When InGaZnO4 (R3m) with Al on 4% of the Ga sites (4.9×10²⁰ cm⁻³) (crystal with Ga and Zn in separate layers, periodic array of neutral dopants, at the undoped r2SCAN lattice, no spin-orbit coupling) is calculated with LAK on r2SCAN geometries (remark: the same calculation in HSE06 missed its lab check), the computed change in E_g with doping (host-like valence edge to host-like conduction edge) is 0.020 eV.
When the gas-phase dissociative electron attachment e⁻ + SiF3(OPh) → SiF2(OPh) + F⁻ is calculated with PBE0-D3(BJ)//ωB97X-D3(BJ) (remark: not checked against measurements), the minimum energy thermochemically required for the reaction at 0 K is 3.52 eV.